First-principles data

Crystal; Symmetry; Case; Theory; Result
monoclinic ZnPSeS2; C2/m; start: HSE06; G₀W₀@HSE06 with spin-orbit coupling; calculated band gap 3.32 eV
high-temperature BaGeO3; -; neutral missing oxygen atom; DFT-HSE06; change of the net moment by a vacancy 0.00 μB
orthorhombic BaIrO2(110) slab; Cmcm; -; RPBE; adsorption energy of CO by RPBE -0.77 eV
LiB6C; Amm2; -; DFT-HSE06; calculated least direct gap 2.35 eV
tetragonal CdBe4Te5; I-4m2; tellurium-site phosphorus; the study of a defect (r²SCAN+rVV10, against HSE06's band edges); "defect's formation energy in mid-gap, under the growth that favours it -0.06 eV; defect's formation energy in mid-gap on its cheapest site, under the growth that favours it -0.06 eV"
MgAl2GeN4; I-42m; interstitial Se; r²SCAN, against HSE06's band edges; "defect's donor level, below the conduction-band bottom 2.32 eV; defect's acceptor level, above the valence-band top 4.26 eV; defect's deepest level, from the nearer band edge 2.32 eV"
orthorhombic Au2GeSe2S; Cmc21; -; DFT-HSE06; calculated band gap 0.35 eV
rhombohedral ZnHf(BO3)2; R-3; -; derived from HSE06, and from the study of self-trapping (r²SCAN+rVV10, with the carrier's self-interaction removed), with any spin-orbit correction; calculated band gap, with any spin-orbit shift, less the depth of the self-trapped hole's level 4.96 eV
orthorhombic Hf4AlC2; Cmcm; -; DFT-r2SCAN; net moment 0.00 μB per atom
smirnite (Bi2O2(TeO3)); -; -; DFT-r2SCAN; "electrons' distance to the next band at their edge 0.91 eV; holes' least distance to the next band, among the states near their edge 0.19 eV; hole mass in the lightest direction 1.39 mₑ; hole mass in the heaviest direction 4.65 mₑ; distance from the holes' edge to the other spin's 0.00 eV; holes' distance to the next band at their edge 0.29 eV"
monoclinic La4Zn3O9; P21/c; -; DFT-PBEsol; bulk modulus 107 GPa
BeSiAsP; I212121; -; DFT-HSE06; calculated least direct gap 1.71 eV
cubic MgRh3; Pm-3m; -; DFT-r2SCAN; energy of formation -0.20 eV per atom
tetragonal Ta3Ge; P42/n; interstitial helium; DFT-r2SCAN; "binding energy of one added He atom -3.75 eV; volume that one added He atom takes up 5.6 Å³; change of the cell's net moment with one He atom added 0.00 μB"
orthorhombic LiSrBi(101) slab; Pnma; -; DFT-r2SCAN; surface energy 0.62 J/m²
orthorhombic ZnScGaO4(211) slab; Imma; -; DFT-r2SCAN; surface energy 1.41 J/m²